Crystal & Space group & Method & Magnetic moment [μB per atom] \\
\hline
La2In3Sn3 & Pmmm & r²SCAN & 0.00 \\